Crystal	Space group	System	Functional	Result	experimental value
PdAs2O6	P-31m, No. 162	-	GGA-PBEsol	calculated density 6.18 g/cm^3	-
Sb3O4F	P21/c, No. 14	-	r2SCAN+rVV10	calculated density 5.39 g/cm^3; ΔE vs. competing phases 79 meV/atom; energy of cohesion 4.14 eV per atom	-
Ba2GdO4	I4/mmm, No. 139	-	r²SCAN	calculated density 6.35 g/cm^3; ΔE vs. competing phases 86 meV/atom; energy of cohesion 5.67 eV per atom; electronic density of states at the Fermi level N(EF) 0.65 per eV per atom	-
NdOSe	Cmce, No. 64	-	r2SCAN+D4	calculated density 6.70 g/cm^3; ΔE vs. competing phases 32 meV/atom	-
Ba2CuSi	R3m, No. 160	-	r²SCAN	calculated density 4.08 g/cm^3; ΔE vs. competing phases 18 meV/atom; energy of cohesion 3.48 eV per atom; electronic density of states at the Fermi level N(EF) 0.63 per eV per atom	-
Cs3PrSb2O6	P-3m1, No. 164	-	r²SCAN	calculated density 5.21 g/cm^3; ΔE vs. competing phases -40 meV/atom	-
Cs2TeO4	Pnma, No. 62	-	r2SCAN+rVV10	calculated density 4.73 g/cm^3; ΔE vs. competing phases -93 meV/atom; energy of cohesion 3.79 eV per atom	-
Mg4Hg11CrSe16	I-42m, No. 121	-	r2SCAN+rVV10	calculated density 6.75 g/cm^3; ΔE vs. competing phases 73 meV/atom; energy of cohesion 2.48 eV per atom	-
Fe5Ir7	Cmmm, No. 65	-	r²SCAN	calculated density 16.78 g/cm^3; ΔE vs. competing phases 112 meV/atom; energy of cohesion 6.16 eV per atom; electronic density of states at the Fermi level N(EF) 0.71 per eV per atom	-
Ca11Cd(O2)6F12	P1, No. 1	-	r²SCAN	calculated density 3.45 g/cm^3; ΔE vs. competing phases 37 meV/atom; energy of cohesion 4.96 eV per atom	-
ZrMnGe2	P1, No. 1	without spin polarization	r²SCAN	calculated density 7.80 g/cm^3; energy of cohesion 4.51 eV per atom; electronic density of states at the Fermi level N(EF) 0.777 per eV per atom	-
KAlTe2	I4/mcm, No. 140	-	r2SCAN+rVV10	calculated density 4.21 g/cm^3; ΔE vs. competing phases -84 meV/atom; energy of cohesion 3.37 eV per atom	-
wurtzite-derived Zn2SbN3	Cmc21	-	r2SCAN+rVV10	calculated density 6.37 g/cm^3; energy of cohesion 3.45 eV per atom	-
Ge7Sb2Te10	R3m, No. 160	without spin polarization	r2SCAN+rVV10	calculated density 6.19 g/cm^3; energy of cohesion 3.14 eV per atom; electronic density of states at the Fermi level N(EF) 0.148 per eV per atom	Ge7Sb2Te10 (trigonal): density = 6.314 g/cm³ (calculated from X-ray cell)
ScCu2In5	Cmcm, No. 63	-	r²SCAN	calculated density 7.49 g/cm^3; ΔE vs. competing phases 103 meV/atom; energy of cohesion 3.11 eV per atom; electronic density of states at the Fermi level N(EF) 0.41 per eV per atom	-
Zr3Al3C	Fd-3m	-	r²SCAN	calculated density 5.12 g/cm^3; ΔE vs. competing phases 79 meV/atom; energy of cohesion 5.70 eV per atom; electronic density of states at the Fermi level N(EF) 0.76 per eV per atom	-